First-principles data

formula; space group; case; theory; remark; result
trigonal Hf2Ta2B2C3; P-3m1; -; the RPA on the rivals' mixture (on r2SCAN's orbitals); -; ΔE_RPA relative to the competing phase mixture 20 meV atom⁻¹
monoclinic Zr2SiO6; C2/c; -; r2SCAN; -; "calculated density 5.43 g/cm3; E_hull (compound itself excluded from the hull) 53 meV atom⁻¹; cohesive energy 7.15 eV per atom"
calcium dicarbide-II; -; -; r2SCAN+rVV10; -; "shear elastic modulus 20 GPa; Young's modulus 54 GPa"
Cu2NiWO5; P4/nmm; -; r2SCAN+U; -; E_f -1.19 eV per atom
monoclinic Sr2CoO4; P21/c; -; r2SCAN; -; "calculated density 4.75 g/cm3; E_hull (compound itself excluded from the hull) -8 meV atom⁻¹; cohesive energy 5.12 eV per atom"
Zr2NiAs2; P63/mmc; -; r2SCAN; -; computed Eg 0.00 eV
triclinic Ti2CN4; P1; -; r2SCAN+rVV10; -; net magnetic moment μ 0.00 μB/atom
triclinic Sr2TaP2; P-1; -; r2SCAN; -; cell volume per atom 30.4 Å^3/atom
tetragonal RuSi2O6; P42/mnm; -; r2SCAN; -; computed minimum direct energy gap 0.93 eV
monoclinic SrCaMnGeO6; Pc; -; r2SCAN; the magnetic order is undecided; "largest site-resolved magnetic moment 2.48 Bohr magnetons; magnetisation μ0M 0.33 T; E(lowest non-FM order) − E(FM) -4 meV per magnetic atom"
tetragonal Y2NiSiO6; I-42d; -; r2SCAN+U; -; E_f -3.14 eV per atom
triclinic LiCuZnIn2Te5; P1; -; r2SCAN+rVV10; -; E_f -0.52 eV per atom
orthorhombic Cr4Si3; I222; -; r2SCAN; -; cell volume per atom 12.9 Å^3/atom
rhombohedral Pd2Se3; R-3; spin-restricted; r2SCAN+rVV10; -; E_f -0.30 eV per atom
orthorhombic ZnCrTiSe3S; Pmm2; -; r2SCAN+rVV10; -; cell volume per atom 20.2 Å^3/atom
SiB2O5; Pbam; -; r2SCAN; -; "shear elastic modulus 190 GPa; Young's modulus 463 GPa"